Within DFT (PBEsol), Li4CuAs2 [R3m] is found to have a logarithmic mean energy of the phonons that couple of 19.0 meV, a product of λ and the phonons' mean square energy of 197 meV² and a thermodynamic critical field at 0 K of 0 mT.
rubidium potassium iodide (Rb2K2I) [P4/mmm] was studied in r2SCAN+rVV10, where its density equals 1.84 g/cm³, its energy above competing phases equals 18 meV/atom, its cohesive energy equals 1.66 eV/atom and its states at Fermi level equals 0.48 per eV per atom.
Within r2SCAN+rVV10, Li2In2GeSe6 [Cc] is found to have a density-of-states mass of the electrons of 0.34 mₑ, an electron mass in the lightest direction of 0.33 mₑ, an electron mass in the heaviest direction of 0.36 mₑ, an electrons' distance to the next band at their edge of 0.49 eV, a density-of-states mass of the holes of 1.70 mₑ and a hole mass in the lightest direction of 0.94 mₑ.
Within DFT (r2SCAN), CaMgN2H2 [P3m1] is found to have a computed least direct gap of 2.67 eV.